Computed values

| Crystal | Symmetry | Method | Result |
|---|---|---|---|
| K$_{3}$AgS$_{4}$C$_{4}$N$_{4}$ | P2$_{1}$/c | r²SCAN | V$_{zz}$ at the Ag nucleus 1.72 ×10²¹ V/m²; electric field gradient asymmetry η at the silver nucleus 0.95 |
| strontium palladium antimonide Sr$_{2}$Pd$_{6}$Sb$_{3}$ | P$\bar{6}$2m | r²SCAN | V$_{zz}$ at the Sr nucleus 1.54 ×10²¹ V/m²; electric field gradient asymmetry η at the strontium nucleus 0.00; size of the Sr NMR quadrupolar coupling C$_{Q}$ 11.3 MHz; highest Sr NQR frequency 1.89 MHz; V$_{zz}$ at the Sb nucleus -4.21 ×10²¹ V/m²; electric field gradient asymmetry η at the antimony nucleus 0.28 |
| HfVPd14 | P4/mmm | r²SCAN | V$_{zz}$ at the Hf nucleus -3.37 ×10²¹ V/m²; electric field gradient asymmetry η at the hafnium nucleus 0.00; size of the Hf NMR quadrupolar coupling C$_{Q}$ 275 MHz; highest Hf NQR frequency 58.9 MHz; V$_{zz}$ at the V nucleus -0.94 ×10²¹ V/m²; electric field gradient asymmetry η at the vanadium nucleus 0.00 |
| C$_{32}$H$_{32}$N$_{2}$O$_{4}$Zn | C2 | r²SCAN+rVV10 | V$_{zz}$ at the N nucleus -4.54 ×10²¹ V/m²; electric field gradient asymmetry η at the nitrogen nucleus 0.60; size of the N NMR quadrupolar coupling C$_{Q}$ 2.24 MHz; highest N NQR frequency 2.02 MHz; V$_{zz}$ at the Zn nucleus -5.71 ×10²¹ V/m²; electric field gradient asymmetry η at the zinc nucleus 0.86 |
| Sc-Hf-Fe compound ScHf$_{4}$Fe$_{5}$ | P4/mmm | r²SCAN | V$_{zz}$ at the Sc nucleus -0.73 ×10²¹ V/m²; electric field gradient asymmetry η at the scandium nucleus 0.00; size of the Sc NMR quadrupolar coupling C$_{Q}$ 3.86 MHz; highest Sc NQR frequency 0.828 MHz |
| Na2SnGeO5 | P4/nmm | r²SCAN | V$_{zz}$ at the Ge nucleus 2.04 ×10²¹ V/m²; electric field gradient asymmetry η at the germanium nucleus 0.00; size of the Ge NMR quadrupolar coupling C$_{Q}$ 9.66 MHz; highest Ge NQR frequency 1.61 MHz |
| Pd-Ag-Ga compound Pd$_{4}$AgGa | Cmmm | r²SCAN | V$_{zz}$ at the Ag nucleus -2.91 ×10²¹ V/m²; electric field gradient asymmetry η at the silver nucleus 0.30; V$_{zz}$ at the Ga nucleus -1.57 ×10²¹ V/m²; electric field gradient asymmetry η at the gallium nucleus 0.40; size of the Ga NMR quadrupolar coupling C$_{Q}$ 6.48 MHz; highest Ga NQR frequency 3.33 MHz |
| C$_{7}$H$_{9}$Br$_{4}$NTi | Aea2 | r²SCAN+rVV10 | V$_{zz}$ at the N nucleus -4.01 ×10²¹ V/m²; electric field gradient asymmetry η at the nitrogen nucleus 0.44; size of the N NMR quadrupolar coupling C$_{Q}$ 1.98 MHz; highest N NQR frequency 1.70 MHz; V$_{zz}$ at the Ti nucleus 5.44 ×10²¹ V/m²; electric field gradient asymmetry η at the titanium nucleus 0.20 |
| Eu-Ni-Ga compound Eu$_{3}$Ni$_{4}$Ga$_{4}$ | I$\bar{4}$3m | r²SCAN | V$_{zz}$ at the Eu nucleus -25.9 ×10²¹ V/m²; electric field gradient asymmetry η at the europium nucleus 0.05; size of the Eu NMR quadrupolar coupling C$_{Q}$ 565 MHz; highest Eu NQR frequency 169 MHz; V$_{zz}$ at the Ni nucleus -0.23 ×10²¹ V/m²; electric field gradient asymmetry η at the nickel nucleus 0.80 |
| barium indium phosphide Ba$_{3}$In$_{2}$P$_{4}$ | C2/c | r²SCAN+rVV10 | V$_{zz}$ at the In nucleus 1.98 ×10²¹ V/m²; electric field gradient asymmetry η at the indium nucleus 0.67; size of the In NMR quadrupolar coupling C$_{Q}$ 36.9 MHz; highest In NQR frequency 5.92 MHz |
| RaSr3Ti4O12 | P4/mmm | r²SCAN | V$_{zz}$ at the Ra nucleus 5.03 ×10²¹ V/m²; electric field gradient asymmetry η at the radium nucleus 0.00 |
| chromium rhodium selenide CrRhSe$_{4}$ | C2/m | r²SCAN+rVV10 | V$_{zz}$ at the Cr nucleus 1.21 ×10²¹ V/m²; electric field gradient asymmetry η at the chromium nucleus 0.51; size of the Cr NMR quadrupolar coupling C$_{Q}$ 4.37 MHz; highest Cr NQR frequency 2.28 MHz; V$_{zz}$ at the Rh nucleus -1.33 ×10²¹ V/m²; electric field gradient asymmetry η at the rhodium nucleus 0.98 |